First-principles data

the gas-phase protolysis RuCl2(CO)3 + CH3OH → Ru(CH3O)Cl(CO)3 + HCl by transition-state theory with Eckart tunneling on ωB97M-V//ωB97X-D3(BJ) (ωB97X-V for some structures) (remark: this method missed its lab check on rates; the pair may be trapped as a complex) -> base-10 logarithm of the high-pressure-limit probability of reaction per collision at 100 °C -9.0, base-10 logarithm of the high-pressure-limit probability of reaction per collision at 200 °C -7.7, base-10 logarithm of the high-pressure-limit probability of reaction per collision at 300 °C -7.1, base-10 logarithm of the high-pressure-limit probability of reaction per collision at 400 °C -6.7
gas-phase oxidative addition CuCp + SiH2Cl2 → Cu(SiH2Cl)CpCl by transition-state theory with Eckart tunneling on ωB97M-V//ωB97X-D3(BJ) (remark: this method missed its lab check on rates; overstated, as the saddle lies below the reactants; may be far slower at low pressure) -> base-10 logarithm of the high-pressure-limit probability of reaction per collision at 100 °C -1.5, base-10 logarithm of the high-pressure-limit probability of reaction per collision at 200 °C -2.3, base-10 logarithm of the high-pressure-limit probability of reaction per collision at 300 °C -2.8, base-10 logarithm of the high-pressure-limit probability of reaction per collision at 400 °C -3.2
abstraction reaction VCl4 + CH3 → VCl3 + CH3Cl in the gas phase by transition-state theory with Eckart tunneling on ωB97M-V//ωB97X-D3(BJ) (remark: not checked against measurements) -> base-10 logarithm of the high-pressure-limit probability of reaction per collision at 100 °C -4.5, base-10 logarithm of the high-pressure-limit probability of reaction per collision at 200 °C -4.1, base-10 logarithm of the high-pressure-limit probability of reaction per collision at 300 °C -3.9, base-10 logarithm of the high-pressure-limit probability of reaction per collision at 400 °C -3.7
gas-phase protolysis YCp3 + CH3OH → Y(CH3O)Cp2 + CpH by transition-state theory with Eckart tunneling on ωB97M-V//ωB97X-D3(BJ) (remark: this method missed its lab check on rates) -> base-10 logarithm of the high-pressure-limit probability of reaction per collision at 100 °C -5.6, base-10 logarithm of the high-pressure-limit probability of reaction per collision at 200 °C -5.4, base-10 logarithm of the high-pressure-limit probability of reaction per collision at 300 °C -5.2, base-10 logarithm of the high-pressure-limit probability of reaction per collision at 400 °C -5.1
gas-phase abstraction WH2Cp2 + Br → WHCp2 + HBr by transition-state theory with Eckart tunneling on ωB97M-V//ωB97X-D3(BJ) (remark: not checked against measurements; in ωB97M-V at 300 °C it's limited by collisions, so only an upper bound; overstated, as the saddle lies below the reactants; strong spin-orbit coupling is left out) -> base-10 logarithm of the high-pressure-limit probability of reaction per collision at 100 °C 0.0, base-10 logarithm of the high-pressure-limit probability of reaction per collision at 200 °C 0.0, base-10 logarithm of the high-pressure-limit probability of reaction per collision at 300 °C 0.0, base-10 logarithm of the high-pressure-limit probability of reaction per collision at 400 °C 0.0
the gas-phase oxidative addition Ni(PF3)3 + CH3CH2I → Ni(C2H5)I(PF3)3 by transition-state theory with Eckart tunneling on ωB97M-V//ωB97X-D3(BJ) (remark: this method missed its lab check on rates; may be far slower at low pressure; backside and radical paths weren't searched) -> base-10 logarithm of the high-pressure-limit probability of reaction per collision at 100 °C -14.9, base-10 logarithm of the high-pressure-limit probability of reaction per collision at 200 °C -13.1, base-10 logarithm of the high-pressure-limit probability of reaction per collision at 300 °C -11.9, base-10 logarithm of the high-pressure-limit probability of reaction per collision at 400 °C -11.0
insertion SiF4(g) + GeH2(g) → GeH2FSiF3(g) by transition-state theory with Eckart tunneling on ωB97M-V//ωB97X-D3(BJ) (remark: this method missed its lab check on rates; may be far slower at low pressure) -> base-10 logarithm of the high-pressure-limit probability of reaction per collision at 100 °C -10.1, base-10 logarithm of the high-pressure-limit probability of reaction per collision at 200 °C -8.7, base-10 logarithm of the high-pressure-limit probability of reaction per collision at 300 °C -7.8, base-10 logarithm of the high-pressure-limit probability of reaction per collision at 400 °C -7.1
gas-phase formation of Ta(CH3)Cl2F2 and CH4 from Ta(CH3)2Cl2F and HF by protonolysis by transition-state theory with Eckart tunneling on ωB97M-V//ωB97X-D3(BJ) (remark: this method missed its lab check on rates) -> base-10 logarithm of the high-pressure-limit probability of reaction per collision at 100 °C -6.3, base-10 logarithm of the high-pressure-limit probability of reaction per collision at 200 °C -5.9, base-10 logarithm of the high-pressure-limit probability of reaction per collision at 300 °C -5.6, base-10 logarithm of the high-pressure-limit probability of reaction per collision at 400 °C -5.4
gas-phase formation of SiHCl2CH3 and CH4 from SiHCl(CH3)2 and HCl by protonolysis by transition-state theory with Eckart tunneling on ωB97M-V//ωB97X-D3(BJ) (remark: this method missed its lab check on rates) -> base-10 logarithm of the high-pressure-limit probability of reaction per collision at 100 °C -25.9, base-10 logarithm of the high-pressure-limit probability of reaction per collision at 200 °C -21.3, base-10 logarithm of the high-pressure-limit probability of reaction per collision at 300 °C -18.3, base-10 logarithm of the high-pressure-limit probability of reaction per collision at 400 °C -16.2
the gas-phase ligand exchange ZnCl2 + SiH(CH3)3 → ZnHCl + SiCl(CH3)3 by transition-state theory with Eckart tunneling on ωB97M-V//ωB97X-D3(BJ) (remark: not checked against measurements) -> base-10 logarithm of the high-pressure-limit probability of reaction per collision at 100 °C -14.9, base-10 logarithm of the high-pressure-limit probability of reaction per collision at 200 °C -12.7, base-10 logarithm of the high-pressure-limit probability of reaction per collision at 300 °C -11.2, base-10 logarithm of the high-pressure-limit probability of reaction per collision at 400 °C -10.1
ligand-exchange pathway from RuCl4 + SiH(CH3)3 to RuHCl3 + SiCl(CH3)3 in the gas phase by transition-state theory with Eckart tunneling on ωB97M-V//ωB97X-D3(BJ) (remark: not checked against measurements; a ground state's spin is unsure) -> base-10 logarithm of the high-pressure-limit probability of reaction per collision at 100 °C -8.9, base-10 logarithm of the high-pressure-limit probability of reaction per collision at 200 °C -8.2, base-10 logarithm of the high-pressure-limit probability of reaction per collision at 300 °C -7.7, base-10 logarithm of the high-pressure-limit probability of reaction per collision at 400 °C -7.3
gas-phase formation of RhF4I2 and HF from RhF5I and HI by protonolysis by transition-state theory with Eckart tunneling on ωB97M-V//ωB97X-D3(BJ) (remark: this method missed its lab check on rates; in ωB97M-V at 300 °C it's limited by collisions, so only an upper bound; spin-contaminated; a ground state's spin is unsure; needs a change of spin, so may be far slower; a far lower saddle may exist; overstated, as the saddle lies below the reactants; a path in another spin may be far faster) -> log10 of the fraction of collisions that lead to reaction at 100 °C, quartet path, high-pressure limit 0.0, log10 of the fraction of collisions that lead to reaction at 200 °C, quartet path, high-pressure limit 0.0, log10 of the fraction of collisions that lead to reaction at 300 °C, quartet path, high-pressure limit 0.0, log10 of the fraction of collisions that lead to reaction at 400 °C, quartet path, high-pressure limit 0.0
the gas-phase protolysis SiHCl3 + CH3CH2OH → SiHCl2OCH2CH3 + HCl by transition-state theory with Eckart tunneling on ωB97M-V//ωB97X-D3(BJ) (remark: this method missed its lab check on rates; part of the path wasn't followed, so the barrier may be higher) -> base-10 logarithm of the high-pressure-limit probability of reaction per collision at 100 °C -11.8, base-10 logarithm of the high-pressure-limit probability of reaction per collision at 200 °C -10.6, base-10 logarithm of the high-pressure-limit probability of reaction per collision at 300 °C -9.7, base-10 logarithm of the high-pressure-limit probability of reaction per collision at 400 °C -9.1
ligand-exchange pathway from BBr(CH2CH3)2 + Zn(C2H5)2 to B(CH2CH3)3 + Zn(C2H5)Br in the gas phase by transition-state theory with Eckart tunneling on ωB97M-V//ωB97X-D3(BJ) (remark: not checked against measurements; overstated, as the saddle lies below the reactants) -> base-10 logarithm of the high-pressure-limit probability of reaction per collision at 100 °C -7.1, base-10 logarithm of the high-pressure-limit probability of reaction per collision at 200 °C -7.1, base-10 logarithm of the high-pressure-limit probability of reaction per collision at 300 °C -7.1, base-10 logarithm of the high-pressure-limit probability of reaction per collision at 400 °C -7.0
gas-phase formation of Hf(NH2)2Cl2 and HCl from Hf(NH2)Cl3 and NH3 by protonolysis by transition-state theory with Eckart tunneling on ωB97M-V//ωB97X-D3(BJ) (remark: this method missed its lab check on rates) -> base-10 logarithm of the high-pressure-limit probability of reaction per collision at 100 °C -15.2, base-10 logarithm of the high-pressure-limit probability of reaction per collision at 200 °C -12.9, base-10 logarithm of the high-pressure-limit probability of reaction per collision at 300 °C -11.4, base-10 logarithm of the high-pressure-limit probability of reaction per collision at 400 °C -10.3
the gas-phase ligand exchange SiH(CH3)3 + Si(CH3)3(N(CH3)2) → SiH(CH3)2(N(CH3)2) + Si(CH3)4 by transition-state theory with Eckart tunneling on ωB97M-V//ωB97X-D3(BJ) (remark: not checked against measurements) -> base-10 logarithm of the high-pressure-limit probability of reaction per collision at 100 °C -39.8, base-10 logarithm of the high-pressure-limit probability of reaction per collision at 200 °C -33.1, base-10 logarithm of the high-pressure-limit probability of reaction per collision at 300 °C -28.7, base-10 logarithm of the high-pressure-limit probability of reaction per collision at 400 °C -25.6